- ordered In0.4Ga0.6N (Imm2), cadmium substitutional on gallium (site 2 of 2), 1 of 9 replaced: mTASK (remark: doubtful: the moment doesn't fit the electron count, so bands are partly filled on this k-mesh) total magnetization of the cell 0.834 Bohr magnetons, max. atomic spin moment ms 0.155 Bohr magnetons
- AgCl6CrRb2 (Fm-3m), neutral antisite silver on the chromium sublattice, periodic cell with 40 atoms: DFT-r2SCAN average outward displacement of the defect's nearest neighbors 0.192 Å, largest displacement of a host atom 0.192 Å
- seligmannite AsCuPbS3, neutral hydrogen at an interstitial site, periodic cell with 24 atoms: DFT-r2SCAN computed maximum bandgap in the neighbourhood of the Fermi energy 0.464 eV, computed electronic gap between occupied and empty levels 0.464 eV; vs experiment: undoped AsCuPbS3 (Pmn21): band gap 1.33 eV (295 K)
- Sn2Ti (010) (Fddd), 7.3 Å slab: GAM density of states N(E) averaged over approximately EF ± 0.2 eV 0.844 states/eV per atom
- Hf2Sn2S7Se (P3m1), neutral Sn vacancy (next to 3 S and 3 Se), 36-atom cell, from the pure elements: DFT (LDA) (remark: doubtful: it includes the strain energy of another functional's geometry) defect formation energy 2.95 eV
- Pb3Se5Sn2 (010) (Immm), 9.1 Å slab: GAM ionization potential (IP) 4.19 eV
- CuScZr4 (110) (P4/mmm), 4.5 Å slab: vdW-DF-cx computed Eg 0.00 eV
- S2Th (110) (Fm-3m), 11.7 Å slab: DFT-r2SCAN computed Eg 2.21 eV